{"compound": "Pb2LaNbO6", "space_group": "C2/m", "method": "DFT-PBEsol", "shear sound speed (polycrystalline) [km s⁻¹]": 2.099, "θ_D from the mean sound velocity [K]": 283.2}
{"compound": "NiTa7", "space_group": "Im-3m", "method": "DFT-HSE06", "average volume per atom [Å³/atom]": 17.1}